First-principles data

* the reaction BHF2* → BHF* + F* on Pt(111): RPBE//rev-vdW-DF2 (remark: not checked against measurements) surface reaction energy ΔE, each adsorbate in its own cell 1.61 eV
* HfZrO4 (space group Pc), Y on Hf's site next to Y on Zr's site, polar orthorhombic phase, Hf and Zr in alternate (001) planes, charge -1, spin 1/2, about C1 symmetry, nucleus: Y with 8 O at 2.15 to 2.98 Å, part of the defect, 2.38 Å from the atom with the most spin: r2SCAN on HSE06 geometries (remark: this charge is never the stable one) Voronoi atomic spin population ρ -0.002 electrons
* hydroxyl-terminated α-Al$_2$O$_3$(0001) at a bridging OH coverage of 15.3 nm⁻², Si atom (in a molecule with no bond to the surface; bonded to 3 O and C) of intact adsorbed SiPh(OMe)3, at a coverage of 0.73/nm²: r2SCAN+rVV10 internuclear distance of the silicon-oxygen bond 1.64 Å, internuclear distance of the silicon-carbon bond 1.84 Å, vertical position with respect to the top non-H surface atom prior to adsorption 3.4 Å
* a shorted capacitor of tetragonal (P4mm) KNbO3 (001) between Rh(001) electrodes, 16 cation planes thick, ending in NbO2 below and KO above, fcc Rh strained to fit the film, abrupt single-domain model: r2SCAN+rVV10 (remark: not checked against measurements) minimum in-plane principal strain applied to the electrode to match the film (positive for tension) 4.6 %, max. principal electrode strain for lattice matching to the film (tensile > 0) 4.6 %
* α-cristobalite SiO$_2$(101) with a surface chlorine density of 4.9 nm⁻², etch step (*O)3SiCl + H2O(g) → (*O)2SiCl(OH) + *OH (H2O breaking the Si-O back bond), 1.63 nm² slab model: transition-state theory on rev-vdW-DF2//r2SCAN+rVV10 (remark: r2SCAN+rVV10 missed its lab check on barriers) log base 10 of the number of barrier crossings per second per open site from the gas at 25 °C and 1 Torr -15.1, log base 10 of the number of barrier crossings per second per open site from the gas at 250 °C and 1 Torr -7.7, log base 10 of the number of barrier crossings per second per open site from the gas at 600 °C and 1 Torr -3.7, log₁₀[k(25 °C)/s⁻¹] for reaction from the adsorbed complex -8.7, log₁₀[k(250 °C)/s⁻¹] for reaction from the adsorbed complex -0.3
* V_O containing one H in a-SnO$_2$, defect charge +1, Sn–H bond of 1.69 Å, H to nearest O 2.65 Å: DFT (r2SCAN) (remark: a learned potential made the glass; this method's wavenumbers just missed their lab check) ω$_{max}$ of H (harmonic) 1980 cm⁻¹, Bader charge on H -0.26 e
* Ga_Si near the Si$_3$N$_4$/GaN polar-face interfaces, GaN(0001)/a-Si$_3$N$_4$, Ga face, interface 1, 2.6 Å into a-Si$_3$N$_4$, site coordinated by 4 N: hybrid DFT (HSE06) (remark: one site in one model; the glass itself may hold the carrier; the defect moves or rebonds away from this site; this method missed its lab check) ε$_{vert}$(0→-1) − E$_{VBM}$(GaN) 1.76 eV, reorganisation energy released in charge state -1 after vertical charge transition from 0 0.94 eV, 1D configuration coordinate offset ΔQ, charge states 0/-1 2.1 amu^½ Å
* a-GaZnO (Ga:Zn = 5:1), O atom (neighbours Ga at 1.87 Å (which has 5 O), Ga at 1.95 Å (6 O), Ga at 1.98 Å (5 O), Ga at 2.34 Å (4 O); 3.74 Å from the defect) at an O vacancy (charge 0; the missing O was bonded to 3 Ga; nearest metals Ga at 1.5 Å, Ga at 1.6 Å, Ga at 2.2 Å, Ga at 3.1 Å and Zn at 3.5 Å), spectrum broadened by 1 eV, photon energies calibrated using the experimental ZnO peak: r2SCAN with half a core hole (remark: not checked against measurements; a learned potential made the glass) O K-edge σ$_{abs}$ at peak 1 of 4 1.31 Mb, O K-edge XAS peak cross-section (peak 2 of 4) 0.89 Mb, peak absorption cross section σ$_{peak}$ at the oxygen K edge (3rd peak out of 4) 0.88 Mb, maximum cross-section of the 4th of 4 peaks in the O K-edge absorption spectrum 0.52 Mb